Computed values

Compound, Symmetry, System, Method, Result
ScAlCO, R-3m, "temperature: 300, bands: hse06, carriers: holes, doping: 19", "AMSET without the carriers' screening of phonons (r2SCAN's bands fitted to HSE06's, with spin-orbit coupling)", "AMSET thermopower at 300 K for 10¹⁹ cm⁻³ hole doping 304 uV/K; AMSET power factor S²σ at optimal hole doping at 300 K 13.1 μW/(cm K²); maximum p-type power factor along the best axis at 300 K from AMSET 19.6 μW/(cm K²); p-type power factor anisotropy at 300 K (AMSET, best-axis peak over worst-axis value at the same doping) 299.1; figure of merit zT at 300 K and optimal hole doping, using an assumed value of κl 0.37"
Na6ZnO4(21-30), P6_3mc, -, r²SCAN, γ_surf 0.63 J/m²
Zn4Al4Sb3AsTe4, Pm, wavelength: 248, HSE06 with independent particles, α_HSE06(248 nm) 150.07 per μm; ε∞ (HSE06-IPA) 8.07
YScTe2Se2, P-1, temperature: 300, "Boltzmann equation in PET-MAD, on a structure that the potential relaxed and DFT didn't", "proportion of lattice thermal conductivity due to interband phonon tunnelling at 300 K (Boltzmann transport, machine-learned interatomic potential) 22.97 %; relative contribution of four-phonon processes to the scattering of heat-carrying modes at 300 K, from the Boltzmann transport equation with a machine-learned potential 7.5 %; MFP below which phonons contribute 50% of κ_lat at 300 K (ML potential, BTE) 15.0 nm; a-axis lattice thermal conductivity at 300 K (BTE, machine-learned potential) 1.01 W/(m K); phononic thermal conductivity κph parallel to the crystallographic b axis at 300 K from the BTE with a machine learning potential (MLP) 1.18 W/(m K); c-axis phonon thermal conductivity κph at T = 300 K (Boltzmann transport equation, MLFF) 1.17 W/(m K)"
Zr8O15, P1, -, "an independent-particle absorption spectrum (r2SCAN, shifted to G0W0's gap)", calculated blueshift of the optical absorption onset from the electronic band gap 0.11 eV; birefringence (λ = 230 nm) 0.312; RI at 230 nm 2.52
ZrAuTl, F-43m, -, G0W0@r2SCAN (with r2SCAN's spin-orbit coupling added), calculated lowest direct energy gap at the G0W0 level including spin–orbit interaction 0.88 eV; smallest vertical gap minus band gap by single-shot GW including spin-orbit effects 0.51 eV
zinc germanium dinitride, P-4m2, "temperature: 300, grain: 20", "Boltzmann equation in PET-MAD, on a structure that the potential relaxed and DFT didn't", "proportion of lattice thermal conductivity due to interband phonon tunnelling at 300 K (Boltzmann transport, machine-learned interatomic potential) 0.15 %; relative contribution of four-phonon processes to the scattering of heat-carrying modes at 300 K, from the Boltzmann transport equation with a machine-learned potential 3.3 %; MFP below which phonons contribute 50% of κ_lat at 300 K (ML potential, BTE) 214.8 nm; a-axis lattice thermal conductivity at 300 K (BTE, machine-learned potential) 75.82 W/(m K); phononic thermal conductivity κph parallel to the crystallographic b axis at 300 K from the BTE with a machine learning potential (MLP) 75.82 W/(m K); c-axis phonon thermal conductivity κph at T = 300 K (Boltzmann transport equation, MLFF) 63.93 W/(m K)"
Bi3S4, R-3m, -, r2SCAN+D4, ρ 6.79 g/cm3; energy above the convex hull of competing phases 115 meV per atom; density of states at the Fermi level 0.32 per eV per atom